compound	theory	spacing [Å]
Ta(110) deposited on YF3(111) (β-YF3 type)	r2SCAN+rVV10	2.11
CuPd(110) on LaOBr(001) (matlockite structure)	r2SCAN+rVV10	2.51
Au(111) deposited on In2O3(11−20) (corundum structure)	r2SCAN+rVV10	2.07
Ag(001) deposited on LaGaO3(120) (orthorhombic perovskite type)	r2SCAN+rVV10	1.75
TiN(001) on Mo-ended SrMoO3(001) (cubic perovskite structure)	r2SCAN+rVV10	1.92
Cu(111) deposited on YAlO3(001) (orthorhombic perovskite type)	r2SCAN+rVV10	1.83
Cr(110) on Y2SiO5(−111) (X2 oxyorthosilicate structure)	r2SCAN+rVV10	1.61
Pb(001) deposited on ZrSiO4(101) (zircon type)	r2SCAN+rVV10	2.63